LAK on r2SCAN geometries gives a Zn atom (bonded to 4 O; 2.09 Å from the defect) at an O vacancy (charge +2; the missing O was bonded to 2 Ga and 1 Zn; nearest metals Ga at 1.9 Å, Zn at 2.1 Å, Ga at 2.6 Å, Ga at 3.4 Å and Ga at 3.4 Å) in a-InGaZnO (In:Ga:Zn = 1:4:1) (remark: such values missed their lab check; a learned potential made the glass; includes a lasting rearrangement of the glass) a C_Q(⁶⁷Zn) of -25.7 MHz.
transition-state theory on PBEsol with r2SCAN+rVV10's prefactor predicts that a Pt adatom on Mo(211) (remark: the same calculation in r2SCAN+rVV10 missed its lab check on barriers) has a surface-diffusion hop rate per path, lowest-barrier direction, 25 °C of 250000 s⁻¹, a surface-diffusion hop rate per path, lowest-barrier direction, 100 °C of 5.6e+06 s⁻¹, a surface-diffusion hop rate per path, lowest-barrier direction, 250 °C of 1.9e+08 s⁻¹ and a surface-diffusion hop rate per path, lowest-barrier direction, 400 °C of 1.4e+09 s⁻¹.
RPBE gives S diffusion along the coincidence interface of Rh(111) with Al-terminated α-Al2O3(0001) (commensurate 3:1 interface supercell, rotated 30°, Al2O3 strained -2.2%/-2.2%) (remark: the same calculation in r2SCAN missed its lab check; an idealized interface; the cell's two interfaces act on each other across the thin layer) a segregation energy relative to the most stable site in bulk Rh (negative = favourable) of -1.13 eV.
r2SCAN+rVV10 gives a short-circuited HfN(110)/Hf0.5Zr0.5O2(001)/HfN(110) capacitor with a ferroelectric Pca2_1 film (8 cation planes thick, ordered alloy, rock-salt HfN strained to fit the film, abrupt single-domain model, polarization counted from cubic fluorite, at the interface that the polarization points toward) (remark: not checked against measurements; the electrode is strained by up to 5.1%; the film reconstructed here) a d_int (last cation plane of the film to first plane of the electrode) of 2.38 Å, a vertical buckling in the electrode's terminating layer at the interface of 0.54 Å, a Bader charge per unit area of the electrode half nearer the interface of 1.63 e/nm², an avg. Bader charge, outermost film O of -1.35 e and a signed distance from the film's outermost cation plane to its outermost oxygen atom (outward positive) of 0.99 Å.
harmonic transition-state theory on rev-vdW-DF2 gives the reaction CO2* → CO* + O* on Si-terminated HfSi(210) (axes b < c < a) (remark: this method missed its lab check on barriers) a log10 of the forward rate constant in s⁻¹ at 200 °C of 4.0, a log10 of the forward rate constant in s⁻¹ at 300 °C of 5.7, a log10 of the forward rate constant in s⁻¹ at 400 °C of 6.9, a log10(k_rev/s⁻¹) at 300 °C, per site at unit coverages of -3.9 and a log10 of the probability of reaction per surface impingement from the gas at 300 °C of 0.0.
HSE06 hybrid DFT predicts that Al on Hf's site next to a vacancy of O in HfO2 (Pca21) (charge 0, spin 1/2, on the O site with 4 Hf at a mean 2.18 Å, about C1 symmetry, nucleus: Hf with 6 O at 2.03 to 2.21 Å, with the most spin) (remark: hardly checked against measurements for such a metal; the electron may be partly the host's own; the orbital term is left out, and may be large; the isotropic part lacks core polarization) has a smallest-magnitude principal value of the ¹⁷⁷Hf hyperfine tensor of 133 MHz, a principal component of A(¹⁷⁷Hf) with the second-largest magnitude of 141 MHz and a ¹⁷⁷Hf principal hyperfine coupling constant (largest in magnitude) of 171 MHz.
HSE06 hybrid DFT gives a technetium substitutional on silicon (Tc_Si) in β-silicon nitride (P6_3/m, hexagonal) (spin-polarized, total moment 1 μB at charge state +2 and 2 μB at charge state +1) (remark: such energies were too low in their lab check) a vertical emission energy for radiative electron capture at charge state +2 of 4.81 eV and a vertical photoionisation energy for hole release from charge state +2 of 0.96 eV.
HSE06 on r2SCAN geometries predicts that N-site-doped AlN (P63mc, [O]/([O]+[N]) = 2.78%, N_O = 1.3×10²¹ cm⁻³) (periodic neutral impurities, r2SCAN lattice of the undoped host, spin-orbit coupling neglected) (remark: this method missed its lab check) has a band-filling shift of the absorption edge for as many electrons in the rigid bands of the dopant-free host of 0.921 eV, an optical mass for the same number of electrons added to the frozen bands of the undoped host of 0.478 m0 and an unscreened ħω_p (undoped host, rigid bands, same electron concentration) of 1.96 eV.